DFT results

| formula | case | theory | remark | result |
|---|---|---|---|---|
| H diffusion into the Si/Ti-terminated TiSi(210) surface | axes b < c < a, the most weakly bound atom of an adsorbed layer of 10.3 H atoms/nm² (10 per cell), with the others left on the surface, from its most stable site on the surface to that up to 2.15 Å deep | RPBE on rescaled rev-vdW-DF2 geometries | not checked against measurements; the saddle leads to a state with another adatom moved | zero-point-exclusive overall barrier height 0.62 eV |
| hydrogen outdiffusion at the copper (100) surface | H coverage 15.4 atoms/nm² (9 per cell), most weakly bound atom moving from its most stable subsurface site (depth ≤ 2.15 Å) to its most stable surface site, the rest staying adsorbed | r2SCAN+rVV10 on rescaled rev-vdW-DF2 geometries | not checked against measurements; a host atom moved far off its site; metastable, as a structure with another adatom moved lies lower; the saddle leads to a state with another adatom moved | zero-point-exclusive overall barrier height 0.38 eV |
| β-ZrF4 (-111) surface | ligand transfer F* + Al(CH3)3 → CH3* + AlF(CH3)2, which hands CH3 to a top Zr atom (originally bonded to 6 F), 1.80 nm² supercell | HSE06-D3(BJ)//r2SCAN+rVV10 | r2SCAN+rVV10 missed its lab check on barriers; a higher saddle may lie on the way; a lower path may exist; a more strongly bound state lies off this path | overall barrier including desorption (largest rise from any state to a later one) 1.44 eV |
| N penetration into Rh(100) | 10.4 N/nm² (6/cell), weakest-bound adatom, surface → subsurface (≤ 2.15 Å deep), most stable site of each, rest on the surface | r2SCAN+rVV10 on rescaled rev-vdW-DF2 geometries | not checked against measurements; metastable, as a structure with two adatoms bonded lies lower; a lower route may have been missed | zero-point-exclusive overall barrier height 0.71 eV |
| fluorine diffusion from below toward the θ-CuAl2(001) surface with Al termination | F coverage 5.5 atoms/nm² (4 per cell), most weakly bound atom moving from its most stable subsurface site (depth ≤ 2.15 Å) to its most stable surface site, the rest staying adsorbed | BEEF-vdW on rescaled rev-vdW-DF2 geometries | not checked against measurements; the saddle leads to a state with another adatom moved | zero-point-exclusive overall barrier height 0.47 eV |
| hydroxylated (110) face of rutile SnO2 with 4.7 terminal OH and 4.7 bridging OH per nm² | reaction O-H* + TiCl4 → O-TiCl3* + HCl (first ligand exchange), 1.29 nm² supercell | r2SCAN+rVV10 | this method missed its lab check on barriers; includes a rearrangement after desorption; sensitive to the slab's thickness; the saddle may be that of another motion | overall energy barrier including desorption (largest rise from any state to a later one) 0.92 eV |
| inward F diffusion at the ε-TaN(10-11) surface with N termination | 4.8 F/nm² (4/cell), weakest-bound adatom, surface → subsurface (≤ 2.15 Å deep), most stable site of each, rest on the surface | rev-vdW-DF2 | not checked against measurements; the saddle leads to a state with a displaced host atom | zero-point-exclusive overall barrier height 4.56 eV; ΔE_ZPE (transition state minus initial state) -0.02 eV; ν_0(300 °C) 7.9e+12 s⁻¹ |
| hydroxylated α-phase Al2O3(0001) at 15.3 bridging OH per nm² | reaction O-H* + SnMe(NMe2)3 → O-SnMe(NMe2)2* + HNMe2 (first ligand exchange), cell area 1.37 nm² | rev-vdW-DF2//r2SCAN+rVV10 | r2SCAN+rVV10 missed its lab check on barriers; includes a rearrangement after desorption | overall energy barrier including desorption (largest rise from any state to a subsequent one) 0.70 eV |
| RuAl(110) with 4.0 F per nm² on its terrace | etch step *RuF2 + *F → RuF3(g) (the Ru is an adatom, and takes F from the terrace), 1.00 nm² cell | r2SCAN+rVV10 | not checked against measurements; a higher saddle may lie on the way; a structure isn't fully relaxed; r2SCAN+rVV10's magnetism here may be an artefact; the open-shell product is less sure | overall barrier including desorption (largest rise from any state to a later one) 5.42 eV |
| fluorinated (-111)-oriented slab of monoclinic ZrO2 with 18.0 × 10¹⁴ fluorine atoms per cm² | ligand transfer F* + Ga(CH3)3 → CH3* + GaF(CH3)2, which hands CH3 to a top Zr atom (originally bonded to 5 F and 3 O), 1.33 nm² supercell | ωB97M-V//r2SCAN+rVV10 | r2SCAN+rVV10 missed its lab check on barriers; a lower path may exist; a more strongly bound state lies off this path; the starting site has a lower form; the surface is metastable, as it has a lower form | overall barrier including desorption (largest rise from any state to a later one) 1.54 eV |
| fluorinated (-111)-oriented slab of monoclinic HfO2 with 18.3 × 10¹⁴ fluorine atoms per cm² | ligand transfer F* + In(CH3)3 → CH3* + InF(CH3)2, which hands CH3 to a top Hf atom (originally bonded to 5 F and 3 O), 1.31 nm² supercell | r2SCAN+rVV10 | this method missed its lab check on barriers; a barrierless path may exist; a lower path may exist; a more strongly bound state lies off this path; the starting site has a lower form; the surface is metastable, as it has a lower form | overall barrier including desorption (largest rise from any state to a later one) 1.99 eV |
| oxygen outdiffusion at the iridium (111) surface | weakest-bound O_ads of 9 per cell (15.5 atoms nm⁻²), starting 2.15–4.3 Å below the surface and ending in the first 2.15 Å below it, both at minimum-energy sites, coadsorbates staying on the surface | r2SCAN+rVV10 on rescaled rev-vdW-DF2 geometries | not checked against measurements; a lower route may have been missed; the saddle leads to a state with a displaced host atom | zero-point-exclusive overall barrier height 2.51 eV |
| N penetration into W(100) | 1.2 N atoms per nm², from the lowest-energy adsorption site to the lowest-energy subsurface site at depth ≤ 2.15 Å | rev-vdW-DF2 | this method missed its lab check | zero-point-exclusive overall barrier height 4.51 eV; ΔE_ZPE (transition state minus initial state) 0 eV; ν_0(300 °C) 5.1e+12 s⁻¹ |
| α-cristobalite SiO2(101) with a single-silanol surface concentration of 4.9 × 10¹⁴ cm⁻² | reaction Ge-O-H* + Zr(NMe2)4 → Ge-O-Zr(NMe2)3* + HNMe2 (next cycle's ligand exchange; following O-H* + GeCl4 → O-GeCl3* + HCl and then O-GeCl3* + H2O → O-GeCl2(OH)* + HCl and then O-GeCl2(OH)* + H2O → O-GeCl(OH)2* + HCl and then O-GeCl(OH)2* + H2O → O-Ge(OH)3* + HCl; the grafted Ge is bonded to one O of the surface), cell area 1.63 nm² | RPBE//r2SCAN+rVV10 | r2SCAN+rVV10 missed its lab check on barriers; no saddle was found; the barrier from the intact adsorbed state is unknown | overall energy barrier including desorption (largest rise from any state to a subsequent one) 0.00 eV |
| hydroxylated wurtzite ZnO(0001) with 5.6×10¹⁴ cm⁻² bridging OH groups | reaction OH* + AcOH → OAc* + H2O (surface group's replacement), 1.08 nm² supercell | RPBE//r2SCAN+rVV10 | not checked against measurements; no saddle was found; the polar slab has an unscreened field; the product isn't quite the equation's | overall energy barrier including desorption (largest rise from any state to a later one) 0.65 eV |
| GaSb(110) at zero adsorbate coverage | etch step (*F)2GaF2 → the surface without it + GaF3(g) (GaF3 leaving; once the site has reacted with 3 F2), 1.58 nm² supercell | HSE06-D3(BJ)//r2SCAN+rVV10 | not checked against measurements; other bonds change too; the products lie above the transition state; the saddle covers only part of the step | overall barrier including desorption (largest rise from any state to a later one) 1.78 eV |
| inward diffusion of F at the Co/Si-terminated CoSi2(110) surface | the most weakly bound atom of an adsorbed layer of 9.9 F atoms/nm² (8 per cell), with the others left on the surface, from its most stable site up to 2.15 Å deep to that 2.15 to 4.3 Å deep | RPBE on rescaled rev-vdW-DF2 geometries | not checked against measurements; the shallow and deep sites lie at nearly one depth; the layer reconstructs the surface, and other reconstructions may be lower | zero-point-exclusive overall barrier height 0.59 eV |
| AlN(10-10) slab whose top Al atoms each carry one NH2 and whose top N atoms each carry one H | reaction N-H* + N-Ti(NH2)3* → (N)2Ti(NH2)2* + NH3 (condensation; following N-H* + TiCl4 → N-TiCl3* + HCl and then N-TiCl3* + NH3 → N-TiCl2(NH2)* + HCl and then N-TiCl2(NH2)* + NH3 → N-TiCl(NH2)2* + HCl and then N-TiCl(NH2)2* + NH3 → N-Ti(NH2)3* + HCl; the grafted Ti is bonded to one NH and one NH2 of the surface), cell area 0.93 nm² | rev-vdW-DF2//r2SCAN+rVV10 | not checked against measurements; the path ends above the lowest product, and the step's own rise may be far lower | overall energy barrier including desorption (largest rise from any state to a subsequent one) 0.75 eV |
| inward diffusion of H at the Si/Ti-terminated Ti5Si3(0001) surface | 2.1 H atoms/nm², from its most stable site on the surface to that up to 2.15 Å deep | rev-vdW-DF2 | not checked against measurements | zero-point-exclusive overall barrier height 0.80 eV; ΔE_ZPE (transition state minus initial state) -0.06 eV; ν_0(300 °C) 1.1e+13 s⁻¹ |
| Si(100)(2×1) with two Cl atoms per dimer (one on each Si) | etch step (*O)2(*SiCl)SiCl → the surface without it + SiCl2(g) (SiCl2 leaving, with its neighbour's Cl; O inserted in two of its back bonds), cell area 1.18 nm² | rev-vdW-DF2//r2SCAN+rVV10 | r2SCAN+rVV10 missed its lab check on barriers; a spin crossing wasn't calculated; for the first to leave a perfect terrace; other bonds change too; the products lie above the transition state; the saddle covers only part of the step | overall energy barrier (largest increase from any state to a subsequent one, including desorption) 3.03 eV |
| O penetration into Ru(10-10) | 10.1 O/nm² (7/cell), weakest-bound adatom, surface → subsurface (≤ 2.15 Å deep), most stable site of each, rest on the surface | rev-vdW-DF2 | not checked against measurements; a lower route may have been missed; the saddle leads to a state with another adatom moved | zero-point-exclusive overall barrier height 2.82 eV; ΔE_ZPE (transition state minus initial state) 0 eV; ν_0(300 °C) 5.3e+12 s⁻¹ |
| inward diffusion of C on ferromagnetic Co (0001) | 2.1 C atoms per nm², from the lowest-energy adsorption site to the lowest-energy subsurface site at depth ≤ 2.15 Å | rev-vdW-DF2 | this method missed its lab check | zero-point-exclusive overall barrier height 1.14 eV; ΔE_ZPE (transition state minus initial state) 0 eV; ν_0(300 °C) 6.3e+12 s⁻¹ |
| pristine tetragonal SrTiO3(001) with TiO2 termination | etch step *Ti + *OH + HBr(g) → *Ti-Br + H2O(g) (HBr turning OH into H2O, with its Br going to Ti; once the site has reacted with 1 HBr), 1.21 nm² supercell | ωB97M-V//r2SCAN+rVV10 | not checked against measurements; a barrierless path may exist; a higher saddle may lie on the way; the reference surface relaxed to a lower form | overall barrier including desorption (largest rise from any state to a later one) 0.78 eV |
| F ingress at the Si-terminated (021) face of ZrSi2 | axes c < a < b, 1.6 F atoms/nm², from its most stable site up to 2.58 Å deep to that 2.58 to 5.16 Å deep | BEEF-vdW on rescaled rev-vdW-DF2 geometries | not checked against measurements; the saddle leads to a state with a displaced host atom | zero-point-exclusive overall barrier height 0.78 eV |
| H-terminated 4H-SiC(0001) (one H per surface Si atom) | etch step (*C)3Si• + XeF2(g) → (*C)3SiF + XeF(g) (the dangling bond taking F from XeF2), cell area 0.98 nm² | RPBE//r2SCAN+rVV10 | r2SCAN+rVV10 missed its lab check on barriers; no saddle was found; on the hexagonally stacked one of this polytype's two terraces; semilocal DFT tends to lower or remove radicals' barriers | overall energy barrier (largest increase from any state to a subsequent one, including desorption) 0.00 eV |
| inward diffusion of O at the Sc-terminated ScSi(010) surface | axes c < a < b, the most weakly bound atom of an adsorbed layer of 5.2 O atoms/nm² (3 per cell), with the others left on the surface, from its most stable site up to 2.15 Å deep to that 2.15 to 4.3 Å deep | rev-vdW-DF2 | not checked against measurements; the saddle leads to a state with a displaced host atom | zero-point-exclusive overall barrier height 0.88 eV |
| F ingress at the Si-terminated (10-12) face of TaSi2 | 9.8 F/nm² (10/cell), weakest-bound adatom, surface → subsurface (≤ 2.15 Å deep), most stable site of each, rest on the surface | BEEF-vdW on rescaled rev-vdW-DF2 geometries | not checked against measurements; the layer reconstructs the surface, and other reconstructions may be lower; metastable, as a structure with a displaced host atom lies lower; a lower minimum on the outer side makes the barrier from there higher; the saddle leads to a state with another adatom moved | zero-point-exclusive overall barrier height 3.30 eV |
| GaAs(110), outermost Ga atoms each bonded to one OH, outermost As atoms each bonded to one H | reaction O-H* + Ti(NMe2)4 → O-Ti(NMe2)3* + HNMe2 (first ligand exchange), 1.35 nm² supercell | r2SCAN+rVV10 | this method missed its lab check on barriers; the path ends above the lowest product, and the step's own rise may be far lower | overall energy barrier including desorption (largest rise from any state to a later one) 0.26 eV |
| P diffusion away from the bulk at the Si-terminated IrSi(011) surface | b<a<c, 1.3 P/nm², from the preferred site 2.15–4.3 Å below the surface up to the preferred site no deeper than 2.15 Å | r2SCAN+rVV10 on rescaled rev-vdW-DF2 geometries | not checked against measurements; a whole plane shifted sideways, so it may depend on the slab's size; the saddle leads to a state with a displaced host atom | zero-point-exclusive overall barrier height 0.92 eV |
| subsurface F migration toward the Si-terminated (112) surface of tetragonal-phase WSi2 | weakest-bound F_ads of 4 per cell (4.8 atoms nm⁻²), starting 2.15–4.3 Å below the surface and ending in the first 2.15 Å below it, both at minimum-energy sites, coadsorbates staying on the surface | r2SCAN+rVV10 on rescaled rev-vdW-DF2 geometries | not checked against measurements; metastable, as a structure with a displaced host atom lies lower | zero-point-exclusive overall barrier height 1.00 eV |
| α-AlF3(01-12) at its sixfold site | ligand transfer F* + NbCl5 → Cl* + NbFCl4, which hands Cl to a top Al atom (originally bonded to 6 F), 1.92 nm² cell | HSE06-D3(BJ)//r2SCAN+rVV10 | r2SCAN+rVV10 missed its lab check on barriers; a higher saddle may lie on the way; a lower path may exist; a more strongly bound state lies off this path | overall barrier including desorption (largest rise from any state to a later one) 1.81 eV |
| Ge(111) surface with each topmost Ge atom bonded to one H atom | etch step (*Ge)GeF3 + HF(g) + H2O(g) → *GeH + GeF4(g) + H2O(g) (HF breaking the last Ge-Ge back bond, with H2O as the proton's relay; once the site has reacted with 2 HF), cell area 1.25 nm² | RPBE//r2SCAN+rVV10 | r2SCAN+rVV10 missed its lab check on barriers; a barrierless path may exist; a better way to the gas may need less; a lower path may exist; other bonds change too; the product probably lies well above its usual form | overall energy barrier (largest increase from any state to a subsequent one, including desorption) 2.32 eV |